Calculated properties

According to r2SCAN, Y₇Pd₂Zn (space group P4/mbm, tetragonal) has a quadrupole coupling size (Zn) of 0.374 MHz and a highest NQR line (Zn) of 0.112 MHz.
At the r²SCAN+rVV10 level, Sr₆P₃F (space group Cmc2₁, orthorhombic) shows a magnetic moment of 0.18 μB per atom.
At the r²SCAN+rVV10 level, TlBaNpS₄ (space group I4mm, tetragonal) shows an electron effective mass of 4.80 electron masses.
At the r2SCAN level, Ag₂Au₂Al (space group Cmc2₁, orthorhombic) shows a formation energy of -0.14 eV per atom.